Formula, Symmetry, System, Method, Result, measured
cubic Y₇ScO₁₂, Pa3̄, -, r2SCAN, ρ 4.91 g cm⁻³; energy relative to the most stable decomposition products 17 meV/atom; cohesive energy per atom 7.20 eV atom⁻¹, -
tetragonal Ba₂LaBiO₆, I4/m, -, r2SCAN, ρ 7.00 g cm⁻³; energy relative to the most stable decomposition products -80 meV/atom, -
rhombohedral PbGeO₃, R3̄, -, r²SCAN+rVV10, ρ 7.25 g cm⁻³; cohesive energy per atom 4.83 eV atom⁻¹, PbGeO3 (phase not stated): density = 6.54 g/cm³ (single crystal)
orthorhombic Cs₃NiO₄, Pnma, -, r²SCAN+U, ρ 4.70 g cm⁻³; energy relative to the most stable decomposition products 107 meV/atom, -
monoclinic Li₅Ta₃S₁₀, C2/m, NSP calculation, r2SCAN, ρ 4.48 g cm⁻³; cohesive energy per atom 4.66 eV atom⁻¹; total DOS at the Fermi energy 0.05 per eV per atom, -
orthorhombic BaAl₂Si₂, Cmcm, -, r2SCAN, ρ 3.43 g cm⁻³; energy relative to the most stable decomposition products 65 meV/atom; cohesive energy per atom 4.02 eV atom⁻¹; total DOS at the Fermi energy 0.15 per eV per atom, -
AgHgSCl, Pbam, -, r²SCAN+rVV10, ρ 6.49 g cm⁻³; energy relative to the most stable decomposition products -21 meV/atom; cohesive energy per atom 2.56 eV atom⁻¹, -
tetragonal Cs₂CaHfTe₄, I4̄2m, -, r²SCAN+rVV10, ρ 5.01 g cm⁻³; energy relative to the most stable decomposition products 100 meV/atom; cohesive energy per atom 3.86 eV atom⁻¹, -
orthorhombic PaO₂F, Pnma, -, r2SCAN, ρ 9.53 g cm⁻³; energy relative to the most stable decomposition products 32 meV/atom; cohesive energy per atom 7.12 eV atom⁻¹, -
monoclinic PbYCl₅, P2₁/c, -, r²SCAN+rVV10, ρ 4.49 g cm⁻³; energy relative to the most stable decomposition products 2 meV/atom; cohesive energy per atom 4.17 eV atom⁻¹, -
cubic Sc₄Ir₇Si₆, Im3̄m, -, PBE, ρ 10.74 g cm⁻³; energy relative to the most stable decomposition products -58 meV/atom; cohesive energy per atom 6.65 eV atom⁻¹; total DOS at the Fermi energy 0.42 per eV per atom, -
orthorhombic Tb₂Pd₇Au₇, P222, -, r2SCAN, ρ 14.76 g cm⁻³; energy relative to the most stable decomposition products 48 meV/atom; total DOS at the Fermi energy 0.38 per eV per atom, -
triclinic Na₅Co₂F₁₂, P1̄, -, r²SCAN+U, ρ 3.25 g cm⁻³; energy relative to the most stable decomposition products 5 meV/atom, -
trigonal CaMn₂As₂, P3̄m1, -, r²SCAN+rVV10, ρ 4.69 g cm⁻³; energy relative to the most stable decomposition products -164 meV/atom; cohesive energy per atom 3.96 eV atom⁻¹, -
monoclinic Ba₂V₃O₉, P2₁, -, r2SCAN, ρ 4.55 g cm⁻³; energy relative to the most stable decomposition products 3 meV/atom; cohesive energy per atom 6.08 eV atom⁻¹, -
Mn₂SiSe₄ olivine, -, -, r2SCAN, ρ 4.69 g cm⁻³; energy relative to the most stable decomposition products 7 meV/atom; cohesive energy per atom 3.79 eV atom⁻¹, "density = 4.66 g/cm³ (orthorhombic, X-ray density)"
orthorhombic SrPd₃Ge₂, Imma, -, r2SCAN, ρ 8.18 g cm⁻³; cohesive energy per atom 4.33 eV atom⁻¹; total DOS at the Fermi energy 0.41 per eV per atom, -
Na4FeO5, P-1, -, r²SCAN+U, ρ 3.14 g cm⁻³, -
monoclinic Ca₄Au₅Cd₃, Pm, -, r2SCAN, ρ 8.88 g cm⁻³; energy relative to the most stable decomposition products 0 meV/atom; cohesive energy per atom 3.08 eV atom⁻¹; total DOS at the Fermi energy 0.44 per eV per atom, -
tetragonal CuMnSeBr, P4/nmm, -, PBE, ρ 4.34 g cm⁻³; cohesive energy per atom 3.24 eV atom⁻¹, -
Na4H(OH)3, Pm, -, PBE, ρ 1.54 g cm⁻³; cohesive energy per atom 3.17 eV atom⁻¹, -
trigonal NaLiMnTe₂, P3m1, -, r2SCAN, ρ 4.15 g cm⁻³; energy relative to the most stable decomposition products -8 meV/atom; cohesive energy per atom 3.05 eV atom⁻¹, -
rhombohedral GaCrSe₃, R3m, -, r²SCAN+rVV10, ρ 5.29 g cm⁻³; energy relative to the most stable decomposition products 21 meV/atom; cohesive energy per atom 3.74 eV atom⁻¹, -
monoclinic Eu₂SiO₄, C2/m, -, r2SCAN, ρ 6.78 g cm⁻³; cohesive energy per atom 6.13 eV atom⁻¹, "Eu2SiO4 (monoclinic, P21/c): density = 6.67 g/cm³ (single crystal, 293 K)"